Computed values

At the HSE06 ΔSCF on r2SCAN+rVV10 geometries level, a surface As atom (bonded to H and 3 Ga; 1.6 Å below the surface's top heavy atom; one of 6 alike) of GaAs(110) with 1 ML of OH on Ga and 1 ML of H on As (1 ML = one per top-layer atom of that element) (remark: its lab check passed, but had no case like this; the surface is metastable, as it has a lower form) shows an E<sub>B</sub>(As 3d5/2) − E<sub>B</sub>(substrate As 3d5/2) of 0.52 eV.